DFT results

Compound & Symmetry & Case & Functional & Remark & Result \\
\hline
rock-salt cadmium(II) oxide & - & - & PBEsol+D3(BJ) & - & density of states within about 0.4 eV of the Fermi level 0.284 states/eV per atom \\
In3GaSe4 (indium gallium selenide) & Pm & two-dimensional crystal, 1 layer & DFT-LDA & doubtful & hole mass (harmonic mean over directions) 5.014 m_e \\
intermetallic Co2PdPtNi5 & Cm & - & BLYP & doubtful: it includes the strain energy of another functional's geometry & energy of mixing from Co2Pt2Ni5 and Co2Pd2Ni5 in the C2/m structure -1.864 meV/atom \\
NiCr2TiO6 (nickel chromium titanium oxide) & R3 & - & PBEsol+DMFT & - & largest lasting moment of a d shell in the paramagnet 2.910 μB; largest instantaneous moment of a d shell 3.057 μB \\
NbSiSb & P4/nmm & (100) surface, 3.6 Å film & r2SCAN meta-GGA & - & calculated band gap 0.0 eV \\
Bi3InTe6 (bismuth indium telluride) & Cm & - & DFT-LDA & - & calculated gap between filled and empty levels 0.141 eV \\
stannite-type Cu2ZnGeTe4 & - & Pd_Cu defect, 1 in 10 & DFT (PBEsol) & - & substitution energy 0.2 eV \\
RuOsTe4 (ruthenium osmium telluride) & P2/m & neutral Os_i defect, 24-atom cell, from the pure elements & r2SCAN+rVV10 & doubtful: it includes the strain energy of another functional's geometry & formation energy 3.2 eV \\
ZrTi2N3 & P-3m1 & neutral Ti vacancy (site 3 of 3), 48-atom cell, from the pure elements & r2SCAN+rVV10 & - & formation energy 3.8 eV \\
Mg2Zn5S7 (magnesium zinc sulfide) & R3m & neutral v_Zn defect (site 1 of 5), 42-atom cell, from the pure elements & r2SCAN+D4 & doubtful: it includes the strain energy of another functional's geometry & formation energy 4.9 eV \\
Ta2BP & P63/mmc & (11-20) surface, 5.0 Å film & vdW-DF2 & - & density of states within about 0.2 eV of the Fermi level 0.469 states/eV per atom \\
Ti5C3Si2 & C2/m & - & vdW-DF-cx & - & density of states within about 0.4 eV of the Fermi level 0.347 states/eV per atom \\
RbMg4Sb3 & R-3m & neutral Rb interstitial, 32-atom cell, from the pure elements & rSCAN & doubtful: it includes the strain energy of another functional's geometry & formation energy 1.9 eV \\
CsRbCd2P2 (cesium rubidium cadmium phosphide) & P-3m1 & (11-20) surface plane, 11.0 Å film & DFT-LDA & - & ionization potential 3.7 eV \\
W4Mo5 & I4/mmm & (110) surface, 13.3 Å film & EAM (force field) & - & surface energy 2.3 J/m² \\
Mg3Au2In3Ge (magnesium gold indium germanide) & Cm & - & DFT (PBEsol) & - & formation energy -0.2 eV per atom \\
PbZnTe2 (lead zinc telluride) & P3m1 & two-dimensional crystal, 1 layer & HSE06+D3 & - & calculated smallest direct gap 2.114 eV; hole mass (harmonic mean over directions) 0.995 m_e \\
CsAgZrF6 (cesium silver zirconium fluoride) & P312 & neutral v_Cs defect, 54-atom cell, from the pure elements & N12 & doubtful: it includes the strain energy of another functional's geometry & formation energy 5.5 eV \\
Ba8Bi5Se & I-4 & neutral Bi vacancy (site 1 of 2), 28-atom cell & optB88-vdW & - & density of states within about 0.4 eV of the Fermi level 0.126 states/eV per atom \\
Ti3Ta3Ge4 (titanium tantalum germanide) & Amm2 & - & AM05 & - & density of states within about 0.4 eV of the Fermi level 0.403 states/eV per atom \\
Y6ZnGeN8 & P-42m & neutral N vacancy (next to 1 Ge), 32-atom cell, from the pure elements & PET-OMat-S (machine-learned potential) & - & formation energy 2.4 eV \\
Co3Si & Pmmn & (100) surface, 4.0 Å film & r2SCAN+rVV10 & - & surface energy 2.1 J/m² \\
GaAl4As2Sb3 & Cm & - & MACE-MPA-0 (machine-learned potential) & - & formation energy -0.3 eV per atom \\
HfNbN2 & Pbcm & (110) surface, 8.0 Å film & vdW-DF & - & work function 3.1 eV \\
Cd7HgS6Te2 & P3m1 & neutral Cd interstitial, 48-atom cell, from the pure elements & DFT (PBEsol) & - & formation energy 1.5 eV \\
α-germanium(IV) nitride & - & vanadium substitutional on germanium (site 2 of 2), 1 in 12 & PBEsol+DMFT & - & largest lasting moment of a d shell in the paramagnet 0.989 μB; largest instantaneous moment of a d shell 1.655 μB \\
intermetallic Co2CuAg3Al4 & Amm2 & - & r2SCAN meta-GGA & - & volume 15 Å³ per atom \\
intermetallic NiAl2 & - & (100)-oriented slab, about 13 Å thick ({111} on the underlying cubic axes) & DFT-LDA & doubtful & density of states within about 0.2 eV of the Fermi level 0.550 states/eV per atom \\
NbW4S8Se2 & Cm & - & r2SCAN+rVV10 & - & mean spacing of the layers 6.210 Å \\
TaNiP (tantalum nickel phosphide) & Pnma & (010) surface plane, 5.3 Å film & r2SCAN+rVV10 & - & density of states within about 0.2 eV of the Fermi level 0.760 states/eV per atom \\
MnFeCoNi & I-4m2 & (100) surface, 3.5 Å film & PBEsol+DMFT & - & largest lasting moment of a d shell in the paramagnet 3.905 μB; largest instantaneous moment of a d shell 3.989 μB \\
UNCl & P4/nmm & (100) surface, 3.8 Å film & DFT (PBEsol) & - & surface energy 0.7 J/m² \\